Simulation summary

## NbC [Fm-3m], Li migration by the vacancy mechanism, on Nb's site, paired with a vacancy of Nb
r²SCAN results
net Bader charge of the Li atom in the transition state: 0.86 e
m_Li at the TS: 0 μ_B
transition-state relaxation volume: 1.5 Å³
closest Li-C contact in the saddle-point configuration: 2.03 angstrom
closest Li-Nb contact in the saddle-point configuration: 2.54 angstrom

## added Li atom in a-Ti$_{42}$Si$_8$N$_{50}$, largest-void insertion with ionic relaxation, mean of the per-site values
r²SCAN results
remark: a learned potential made the glass
atoms-in-molecules (AIM) charge on Li in its relaxed site: 0.88 e
V$_{Bader}$(Li) at the energy minimum: 3.2 Å³
on-site magnetic moment of lithium in its relaxed configuration: 0 μ_B
nearest-neighbour distance from Li at its equilibrium position: 2.00 angstrom

## IrSi [#62], interstitial Li (Li$_\text{i}$) diffusion, cell setting with b < a < c
r²SCAN results
net Bader charge of the Li atom in the transition state: 0.83 e
m_Li at the TS: 0 μ_B
transition-state relaxation volume: 10.9 Å³
closest Li-Si contact in the saddle-point configuration: 2.20 angstrom
closest Li-Ir contact in the saddle-point configuration: 2.33 angstrom

## monoclinic HfO$_2$ [#14], Sn–Li defect pair (Sn$_\text{Hf}$–Li$_\text{i}$), charge +1, atom: Li with 5 O at 1.83 to 2.22 Å, 1 Sn at 2.41 Å and 1 Hf at 2.62 Å, part of the defect
r²SCAN results
ground-state Bader charge of Li: 0.83 e

## added Li atom in a-Ru$_{50}$Zr$_{50}$, largest-void insertion with ionic relaxation, mean of the per-site values
r²SCAN results
remark: a learned potential made the glass
net Bader charge on Li at the saddle point of the lowest-barrier jump: 0.81 e
QTAIM atomic volume of Li at the saddle point of the hop with the smallest migration barrier: 3.1 Å³
magnetic moment of Li at the easiest hop's saddle: 0 μ_B
nearest-neighbour distance of Li at the saddle point of the lowest-barrier hop: 2.41 angstrom

## Ni$_2$Al$_3$ [#164], Li at the Ni position
r²SCAN results
Li Bader charge: 0.79 e
atomic magnetic moment of lithium: 0 μ_B
Ω$_{rel}$: 4.2 Å³
shortest Li-Al interatomic distance: 2.41 angstrom
shortest Li-Ni interatomic distance: 2.67 angstrom

## V$_2$N [#162], vacancy-mediated migration of Li, on the V sublattice, in a pair with one V vacancy
r²SCAN results
remark: a structure wasn't relaxed in its final electronic state
net Bader charge of the Li atom in the transition state: 0.83 e
m_Li at the TS: 0.01 μ_B
transition-state relaxation volume: -2.3 Å³
closest Li-N contact in the saddle-point configuration: 1.90 angstrom
closest Li-V contact in the saddle-point configuration: 2.36 angstrom

## TiSi [#62], vacancy-mediated migration of Li, on the Si site, paired with a V_Si, axes b < c < a
r²SCAN results
net atomic charge of Li from Bader analysis, lowest-energy state: 0.79 e
magnetic moment of Li in the lowest-energy state: 0 μ_B
ground-state relaxation volume: -1.3 Å³
d$_{min}$(Li-Si) in the lowest-energy configuration: 2.34 angstrom
d$_{min}$(Li-Ti) in the lowest-energy configuration: 2.60 angstrom